r2SCAN run on a-Ga-Zn-O (cation ratio Ga:Zn = 2:1), O vacancy (charge +2) (remark: not checked against measurements; a learned potential made the glass; with the core hole its sign may differ; some sites include a lasting rearrangement of the glass) finished: scatter (1σ) of the initial-state O 1s binding-energy shift among 34 sites, each averaged over the O within 4 Å of the defect, relative to the same atoms without it = 0.14 eV
r2SCAN run on a-In-Ga-O (cation ratio In:Ga = 1:5), interstitial H (charge -1) (remark: not checked against measurements; a learned potential made the glass; with the core hole its sign may differ; some sites include a lasting rearrangement of the glass; most sites probably have a lower form) finished: scatter (1σ) of the initial-state O 1s binding-energy shift among 32 sites, each averaged over the O within 4 Å of the defect, relative to the same atoms without it = 0.09 eV